Computed values

r²SCAN on HSE06 geometries predicts that the complex formed by Sc on the Si site and vanadium on the Si site in 4H-SiC (4H polytype, charge -1, spin 1/2, on the quasi-cubic site of Si and the quasi-cubic site of Si, about C1 symmetry, nucleus: C with 2 Si at 1.82 to 1.83 Å, 1 V at 1.88 Å and 1 Sc at 2.12 Å, 1.88 Å from the atom with the most spin) (remark: in a test radical the isotropic part was over 25% off the all-electron value) has an A_iso(¹³C) of -23.2 MHz and an anisotropic ¹³C HFC A_aniso (A∥ = A_iso + 2A_aniso) of -4.71 MHz.